Calculated properties

W on a grain-boundary Sc site in L12 Al₃Sc (Σ11 symmetric tilt, plane (113), axis [11̄0]), Sc substitutional site, 2.6 Å off the boundary plane, 1 solute/1.11 nm²
functional: r2SCAN
remark: not checked against measurements
segregation energy relative to a substitutional site in bulk Al₃Sc (negative = favorable segregation): -0.40 eV